Computed values

| Compound | System | Functional | Remark | Site spin magnetisation (Voronoi-cell integration) [electrons] |
|---|---|---|---|---|
| rutile stannic oxide | Ni(Sn) defect, charge -1, spin 3/2, about D2h symmetry, nucleus: Sn with 6 O at 2.03 to 2.09 Å, 3.68 Å from the atom with the most spin, mean of 4 alike | PBEsol on HSE06 geometries | the ground state is unsure | 0.003 |
| wurtzite gallium(III) nitride | Ca(Ga) defect, charge 0, spin 1/2, about Cs symmetry, nucleus: Ga with 4 N at 1.94 to 1.96 Å, 3.4 Å from the atom with the most spin, mean of 2 alike | r2SCAN on HSE06 geometries | - | -0.002 |